DFT results

When HfZr₂NbN₄ (space group #119) is calculated with SevenNet-l3i5 (machine-learned potential), the ΔH_f is -1.55 eV/atom.
When AgBaAs (space group #187) is calculated with LDA, the ΔH_f is -0.79 eV/atom.
When Na₃As (space group #194) is calculated with GGA-PBEsol, the D_calc is 2.423 g/cm^3, the average nearest-neighbor distance ⟨d_NN⟩ is 2.935 angstrom, the length of lattice vector a is 5.038 angstrom, the lattice parameter c is 8.973 angstrom and the average distance from the Na site to its first coordination shell is 3.204 angstrom. In experiments on Na3As (P63/mmc), the density is 2.328 g/cm³ (hexagonal) and a = 5.1, c = 9 Å (DO18).
When tetragonal Pt₂Si (at 4 GPa) is calculated with GGA-PBEsol, the ab-plane ρ × λ is 17.28 10⁻¹⁶ Ω m² and the bulk resistivity × MFP, c direction is 6.122 10⁻¹⁶ Ω m².